When orthorhombic silicon(IV) sulfide (under biaxial strain of -1.5% in the (010) plane) is calculated with PBEsol+D3 (remark: doubtful: it relaxed to a cell whose proportions differ from the given one's by over 8%), the strain energy Es is 2.327 meV/atom and the average in-plane stress (tensile positive) is -0.961 GPa.
When Ti5MoFe6 (Immm) (+3.6% uniaxial strain along [100], other dimensions held) is calculated with SevenNet-0 (machine-learned potential) (remark: doubtful: it relaxed to a cell whose proportions differ from the given one's by over 8%), the strain energy Es is 10.87 meV/atom and the uniaxial stress (tension positive) is 7.957 GPa.